formula & space group & system & method & remark & ionization energy [eV] \\
\hline
hexagonal YTlSSe (11-20) & #186 & 4.0 Å thick film & HISS & - & 6.23 \\
orthorhombic MgVO3 (110) & #63 & 4.7 Å thick film & r²SCAN & - & 5.12 \\
InSbSe & Pm & sheet, 4 layers & GAM & doubtful & 3.71 \\
monoclinic Ga2TeSe & #12 & isolated sheet, 2 layers thick & HSE06+D3(BJ) & - & 5.62 \\
monoclinic tantalum dioxide (001) & #14 & 10.1 Å thick film & r²SCAN & - & 4.44 \\
tetragonal Cd5S2Se3 (100) & #119 & 8.5 Å thick film & r²SCAN & - & 6.03 \\
rhombohedral BeCd2ZnS4 (11-20) & #160 & 3.8 Å thick film & HSE06 & - & 6.94 \\
rhombohedral LiDySe2 (11-20) & #166 & 4.0 Å thick film & GGA-PBEsol & - & 4.95 \\
orthorhombic CdHg2Te3 (110) & #22 & 6.0 Å thick film & r²SCAN & - & 5.41 \\
monoclinic Cd4HgO5 (100) & #12 & 4.8 Å thick film & r²SCAN & - & 4.69 \\
monoclinic AsSeCl & #11 & isolated sheet, 2 layers thick & HSEsol & - & 6.45 \\
orthorhombic Cd2Hg3S3Se2 (010) & #44 & 8.5 Å thick film & LDA & - & 5.64 \\
orthorhombic Sr2CaP4 (010) & #43 & 8.6 Å thick film & r²SCAN & - & 3.25 \\
triclinic CuC2NH2Br & #2 & isolated sheet, 2 layers thick & GGA-PBEsol & - & 4.46 \\
hexagonal KZnSb (11-20) & #187 & 6.7 Å thick film & r²SCAN & - & 3.87 \\
monoclinic Cd3SeTe2 (010) & #9 & 6.7 Å thick film & HISS & - & 6.02 \\
orthorhombic KLiBr2 (010) & #63 & 21.7 Å thick film & r²SCAN & - & 6.90 \\
InSiO3 & P-31m & (11-20) surface, 7.1 Å film & r2SCAN+D4 & - & 7.29 \\
orthorhombic Zn2CdO3 (110) & #36 & 10.1 Å thick film & PBEsol+D3 & - & 5.78 \\
monoclinic Cd3S2Se (010) & #9 & 10.9 Å thick film & TM & - & 5.85 \\
rhombohedral Hg2Zn3Se3Te2 (11-20) & #160 & 6.3 Å thick film & HSE06 & - & 5.83 \\
wurtzite cadmium(II) oxide (11-20) & - & 14.5 Å thick film & GGA-PBEsol & - & 5.91 \\
MgSeO3 & Pnma & (100) surface, 11.8 Å film & SCAN & - & 6.95 \\
BaHgAsF & P4/nmm & (100) surface, 8.9 Å film & PBEsol+D3(BJ) & - & 3.15 \\